First-principles data

a (010)-oriented TiW5 surface (space group #65) was studied in r2SCAN, where its surface energy γ equals 3.22 J m-2.

C2TiV2 (space group #71) was studied in r2SCAN, where its net magnetization equals 0.00 μ_B/atom.

Zn5Te4Se (space group P3m1) was studied in r2SCAN+rVV10, where its bulk modulus equals 54 GPa.

Within r2SCAN, Ca2O3Zn (space group #36) is found to have a density ρ of 3.65 g/cm3, a ΔE vs. competing phases of 100 meV/atom and a cohesion energy of 4.95 eV atom⁻¹.

Within HSE06, chalcopyrite MgSiAs2 (space group I-42d) is found to have a κL along the highest-κL direction (BTE, HSE06, 300 K) of 19.93 W/(m·K) and a HSE06 isotope effect P = κ_pure/κ_nat − 1 on the lattice thermal conductivity at 300 K of 1.17 %.

CdGaNO (space group #31) was studied in r2SCAN, where its E_f equals -0.91 eV atom⁻¹.

Se3TeZn4 (space group #160) was studied in Boltzmann equation in r2SCAN, where its fraction of the phonon thermal conductivity carried by interband tunneling at 300 K (r2SCAN BTE) equals 1.51 %, its lattice thermal conductivity anisotropy ratio κ_max/κ_min at 300 K (BTE, r2SCAN) equals 1.27, its worst-direction phonon thermal conductivity kph at 300 K (Boltzmann transport, r2SCAN) equals 9.85 W/(m·K), its mode-averaged phonon linewidth normalized by frequency at 300 K with the r2SCAN meta-GGA equals 1.0 % and its average κL at 300 K (BTE, r2SCAN) equals 11.61 W/(m·K).

SSeZn2 (space group #115) was studied in derived from HSE06 and from r2SCAN's bands fitted to HSE06's (with spin-orbit coupling), where its theoretical band gap in the presence of spin-orbit coupling equals 2.66 eV.

LuRbSe3Zn (space group #63) was studied in r2SCANh, where its electronic contribution to the dielectric constant equals 4.80, its minimum optical phonon frequency at q = 0 equals 37 cm-1 and its highest phonon frequency at Γ with the non-analytical term correction equals 249 cm-1.

Within r2SCAN+U, Li5Mn6O12 (space group P1) is found to have a cell volume per atom of 9.6 Å3/atom.

a (11-20)-oriented Cd2Na7 surface (space group #164) was studied in r2SCAN+rVV10, where its work function φ equals 2.88 eV.

Within AMSET (on r2SCAN's bands), Ca2N3V (space group #15) is found to have an electron mobility in the photodiode of 10.0 cm² V⁻¹ s⁻¹ and a μp in the photodiode of 16.1 cm² V⁻¹ s⁻¹.

Within r2SCAN, the (031) facet of lead zirconate (PbZrO3) (space group #38) is found to have a surface energy γ of 1.09 J m-2.

KYTe2 (space group R-3m) was studied in Boltzmann equation in r2SCAN+rVV10, where its fraction of the phonon thermal conductivity carried by interband tunneling at 300 K (r2SCAN BTE) equals 2.27 %, its lattice thermal conductivity anisotropy ratio κ_max/κ_min at 300 K (BTE, r2SCAN) equals 1.74, its worst-direction phonon thermal conductivity kph at 300 K (Boltzmann transport, r2SCAN) equals 2.42 W/(m·K), its r2SCAN BTE mode-averaged phonon linewidth normalized by frequency at 300 K equals 1.34 % and its average κL at 300 K (BTE, r2SCAN) equals 3.61 W/(m·K).

Within r2SCAN, Au2BaSe4Si (space group #23) is found to have a κph,a (300 K, r2SCAN BTE) of 1.35 W/(m·K), a b-axis lattice thermal conductivity at 300 K from the Boltzmann transport equation with r2SCAN of 0.38 W/(m·K), a c-axis lattice thermal conductivity at 300 K from the Boltzmann transport equation with r2SCAN of 0.87 W/(m·K), a thermal-conductivity-weighted median phonon mean free path at 300 K from r2SCAN BTE calculations of 9.8 nm, a κL (avg., isotopically pure, 300 K, r2SCAN-BTE) of 0.88 W/(m·K) and a 4-phonon to total scattering rate ratio for heat-carrying modes (phonon BTE, r2SCAN, 300 K) of 14.5 %.

Within r2SCAN, the (011) surface of Pd9Te4 (space group P21/c) is found to have a surface energy γ of 0.82 J m-2.